Computed values

- As₃BIn₃Sb (space group #6): PET-MAD-S 1.6 (machine-learned potential) bulk modulus 57 GPa
- BCuSSe (space group #9): SevenNet-l3i5 (machine-learned potential) bulk modulus 91 GPa
- Br₄CdZn (space group #17): PET-MAD-S 1.6 (machine-learned potential) bulk modulus 9 GPa
- MgPb₃S₆Sn₂ (space group #156): PET-OMAD-S (machine-learned potential) bulk modulus 58 GPa
- AgN₂P (space group #122): DFT-PBEsol bulk modulus 200 GPa
- Ga₃Ge₃S₂Sb₃Se (space group #157): rVV10 bulk modulus 33 GPa
- Al₂Ga₂P₃Sb (space group #35): DFT (LDA) bulk modulus 78 GPa
- NaRbSe (space group #129): GAM bulk modulus 18 GPa
- AuCl₂Rb₃ (space group #71): PET-OMAD-S (machine-learned potential) bulk modulus 13 GPa
- AlGaP₂ (space group #10): DFT-r2SCAN bulk modulus 81 GPa
- Bi₂NbO₈Ta (space group #3): MACE-MPA-0 (machine-learned potential) bulk modulus 94 GPa
- AlCaInS₄ (space group #63): PET-MAD-S 1.6 (machine-learned potential) bulk modulus 55 GPa
- La2ZnO4 (space group I4/mmm): BEEF-vdW bulk modulus 118 GPa
- AlAsHgSeTe₃ (space group #1): rev-vdW-DF2 bulk modulus 27 GPa
- PPt₅Si (space group #123): DFT-PBEsol bulk modulus 246 GPa
- Au₄CuGa₂Y (space group #123): PET-OMAD-S (machine-learned potential) bulk modulus 109 GPa
- ScBSe3 (space group R-3c): PET-MAD-S 1.6 (machine-learned potential) bulk modulus 63 GPa
- Ta3In (space group P4/mmm): optB88-vdW bulk modulus 155 GPa
- CdPb₂S₃ (space group #71): MACE-MPA-0 (machine-learned potential) bulk modulus 52 GPa
- CdLaYZn (space group #99): N12 bulk modulus 53 GPa
- Zr4WCr (space group P4/mmm): DFT-PBEsol bulk modulus 118 GPa
- BaO₃PdRa (space group #15): PET-MAD-S 1.6 (machine-learned potential) bulk modulus 89 GPa
- BiCo₄Mn₄Sb₃ (space group #215): DFT-r2SCAN (remark: doubtful) bulk modulus 96 GPa
- Ba6BiSb2Br3 (space group C2/m): DFT-PBEsol bulk modulus 22 GPa